DFT results

1. an O vacancy with added S near the interface of amorphous HfO2 on amorphous InGa3Zn2O8, 0.2 Å into the amorphous HfO2 from interface 1: HSE (remark: one site in one model; shallow levels aren't counted; includes a wider rearrangement of the stack) stable charge with the Fermi level at the VBM of amorphous InGa3Zn2O8 4 e, stable charge with the Fermi level at the CBM of amorphous InGa3Zn2O8 0.00 e
2. V_O + H near the interface of a-Al<sub>2</sub>O<sub>3</sub> on a-InGa<sub>3</sub>Zn<sub>2</sub>O<sub>8</sub>, distance from interface 1 into the amorphous Al<sub>2</sub>O<sub>3</sub>: 5.2 Å: HSE (remark: one site in one model; shallow levels aren't counted; the passivant doesn't stay bonded at the defect) stable charge with the Fermi level at the VBM of amorphous InGa3Zn2O8 3 e, stable charge with the Fermi level at the CBM of amorphous InGa3Zn2O8 1 e